hexagonal Ta₂VN₃ (tantalum vanadium nitride) (#194) by LDA → E_f -1.4 eV/atom
Cd3Zn2Se4Te (Cm) by MACE-MPA-0 (machine-learned potential) → E_f -0.6 eV/atom
cubic PdTl₂Cl₆ (palladium thallium chloride) (#225) by HSE06 → E_f -0.8 eV/atom
orthorhombic HfTi₃CN₂ (#44) by r2SCAN → E_f -1.4 eV/atom
monoclinic InGa₆As₄Sb₃ (#8) by PBEsol → E_f -0.2 eV/atom
orthorhombic intermetallic WPt (#38) by OFR2 → E_f -0.2 eV/atom
tetragonal intermetallic TaZnAl₂ (#139) by r2SCAN → E_f -0.2 eV/atom
Ag5In (R32) by PBEsol → E_f -0.1 eV/atom
trigonal Co₂AlSi₂ (cobalt aluminum silicide) (#164) by rMS-RPBEl → E_f -0.5 eV/atom
orthorhombic ferric niobate (#22) by r²SCAN+rVV10 → E_f -2.4 eV/atom
cubic intermetallic Sr₃CaAu (#221) by PBEsol → E_f -0.3 eV/atom
rhombohedral MgCd₃S₂Se₂ (#160) by PBEsol → E_f -0.7 eV/atom
rhombohedral Cs₃NbSeTe₃ (#160) by PET-OMat-S (machine-learned potential) → E_f -0.9 eV/atom
rhombohedral Sc₄GaAl₃N₈ (scandium gallium aluminum nitride) (#160) by PET-MAD-S 1.6 (machine-learned potential) → E_f -1.6 eV/atom
BePbPAs (I212121) by PET-OMat-S (machine-learned potential) → E_f 0.0 eV/atom
CuSnPTe (R3m) by HSE06 → E_f -0.1 eV/atom
rhombohedral ordered ScSe₀.₅S₀.₅ (#160) by HSE06 → E_f -1.9 eV/atom
Mo4AlSnC2 (P-6m2) by LDA → E_f -0.1 eV/atom
tetragonal intermetallic AgPt₂Zn (#119) by PET-OMat-S (machine-learned potential) → E_f -0.2 eV/atom
orthorhombic ordered Mg₀.₅Cd₀.₅S (#59) by PET-OMat-S (machine-learned potential) → E_f -1.0 eV/atom
trigonal LiIrTe₂ (lithium iridium telluride) (#164) by PBEsol → E_f -0.5 eV/atom
tetragonal LiZn₂AlO₄ (lithium zinc aluminum oxide) (#121) by r2SCAN → E_f -2.3 eV/atom
orthorhombic TiVGe (titanium vanadium germanide) (#25) by r2SCAN → E_f -0.5 eV/atom
tetragonal Rb₂CdGeS₄ (#82) by SCAN → E_f -1.0 eV/atom
monoclinic TlCdFI₂ (#11) by LDA (remark: doubtful: it includes the strain energy of another functional's geometry) → E_f -1.2 eV/atom
trigonal HfNb₅C₃N₃ (#156) by AM05 (remark: doubtful: it includes the strain energy of another functional's geometry) → E_f -1.0 eV/atom
cubic intermetallic AlAu₃ (#221) by RPA@r²SCAN → E_f -0.2 eV/atom
monoclinic PbCdSn₂Se₄ (lead cadmium tin selenide) (#10) by PET-OMAD-S (machine-learned potential) → E_f -0.5 eV/atom
monoclinic CuAlSTe (#9) by WC (remark: doubtful: it includes the strain energy of another functional's geometry) → E_f -0.5 eV/atom
InAu2Bi (Pm) by PBEsol → E_f -0.1 eV/atom
monoclinic HfTiS₃Se (#8) by r²SCAN+rVV10 (remark: doubtful: it includes the strain energy of another functional's geometry) → E_f -1.7 eV/atom
cubic Ba₂TiPdO₆ (barium titanium palladium oxide) (#225) by BEEF-vdW → E_f -2.3 eV/atom